DFT results

* CoSi (P213), 0.2 at.% excess Co: PBEsol + transition-state theory with r²SCAN vibrations (remark: the same calculation in r2SCAN missed its lab check on diffusion in compounds; a lower path may exist) Arrhenius activation energy at 300 °C of the net-transport (not tracer) diffusivity of Co 2.23 eV, log10 of the net-transport (not tracer) diffusivity of Co in cm²/s at 100 °C -35.6, log10 of the net-transport (not tracer) diffusivity of Co in cm²/s at 300 °C -25.1, log10 of the net-transport (not tracer) diffusivity of Co in cm²/s at 400 °C -22.2